We ran ωB97M-V//ωB97X-D3(BJ) on the gas-phase dissociative ionization e⁻ + SeMe(CF3) → Se(CF3) + CH3⁺ + 2 e⁻ (remark: not checked against measurements) and found that its thermochemical threshold at 0 K is 12.54 eV. We ran CCSD(T)//ωB97X-D3(BJ) on the gas-phase dissociative electron attachment e⁻ + SnBrI2 → SnI2⁻ + Br (remark: not checked against measurements) and found that its thermochemical threshold at 0 K is -0.37 eV. We ran CCSD(T)//ωB97X-D3(BJ) on the gas-phase ion-pair formation e⁻ + SiH3(StBu) → SiH3⁻ + StBu⁺ (rearranged) + e⁻ (remark: not checked against measurements) and found that its thermochemical threshold at 0 K is 8.68 eV. When the gas-phase dissociative electron attachment e⁻ + SbH2(SMe) → SbH2 + SMe⁻ is calculated with CCSD(T)//ωB97X-D3(BJ) (remark: not checked against measurements), the thermochemical threshold at 0 K is 0.53 eV. When dissociative ionization of gas-phase Hf(SiH₃)Cl₃ by electron impact to give Hf(SiH₃)Cl₂⁺ + Cl + 2e⁻ is calculated with CCSD(T)//ωB97X-D3(BJ) (remark: not checked against measurements), the thermochemical threshold at 0 K is 12.76 eV. We ran r²SCAN-D4//ωB97X-D3(BJ) on the gas-phase dissociative ionization e⁻ + SnMe2Br → SnMeBr⁺ + CH3 + 2 e⁻ (remark: not checked against measurements) and found that its thermochemical threshold at 0 K is 9.59 eV. When the gas-phase ion-pair formation e⁻ + Te(iPr)Cl → Te(iPr)⁺ + Cl⁻ + e⁻ is calculated with CCSD(T)//ωB97X-D3(BJ) (remark: not checked against measurements), the thermochemical threshold at 0 K is 7.21 eV. We ran PBE0-D3(BJ)//ωB97X-D3(BJ) on the gas-phase ion-pair formation e⁻ + Al(tBu)Cl2 → AlCl2⁻ + tBu⁺ + e⁻ (remark: not checked against measurements) and found that its thermochemical threshold at 0 K is 7.32 eV. When O atom elimination from GeOF upon gas-phase electron capture to leave the GeF⁻ anion is calculated with PBE0-D3(BJ)//ωB97X-D3(BJ) (remark: not checked against measurements), the thermochemical threshold at 0 K is 2.93 eV. When the gas-phase ion-pair formation e⁻ + TeH(OSiMe3) → Te(OSiMe3)⁺ + H⁻ + e⁻ is calculated with r²SCAN-D4//ωB97X-D3(BJ) (remark: not checked against measurements), the thermochemical threshold at 0 K is 9.62 eV. When the gas-phase dissociative electron attachment e⁻ + ZrCpMe → ZrCp⁻ + CH3 is calculated with CCSD(T)//ωB97X-D3(BJ) (remark: not checked against measurements), the thermochemical threshold at 0 K is 2.27 eV. When H atom elimination from SiH(OSiH₃) upon gas-phase electron capture to leave the Si(OSiH₃)⁻ anion is calculated with r²SCAN-D4//ωB97X-D3(BJ) (remark: not checked against measurements), the thermochemical threshold at 0 K is 2.04 eV. We ran B2GP-PLYP-D3(BJ)//ωB97X-D3(BJ) on the gas-phase dissociative electron attachment e⁻ + Rh(O)H → RhO + H⁻ (remark: not checked against measurements) and found that its thermochemical threshold at 0 K is 1.97 eV. We ran B2GP-PLYP-D3(BJ)//ωB97X-D3(BJ) on the gas-phase dissociative ionization e⁻ + CoCl2(py) → CoCl(py)⁺ + Cl + 2 e⁻ (py: pyridine) (remark: not checked against measurements) and found that its thermochemical threshold at 0 K is 10.55 eV. When dissociative ionization of gaseous TiF₂(OH)₂ by electron impact to give TiF₂(OH) + OH⁺ + 2 e⁻ is calculated with r²SCAN-D4//ωB97X-D3(BJ) (remark: not checked against measurements), the thermochemical threshold at 0 K is 17.72 eV. We ran r²SCAN-D4//ωB97X-D3(BJ) on the gas-phase ion-pair formation e⁻ + AlH2(NMe3) → AlH2⁻ + NMe3⁺ + e⁻ (remark: not checked against measurements) and found that its thermochemical threshold at 0 K is 7.76 eV.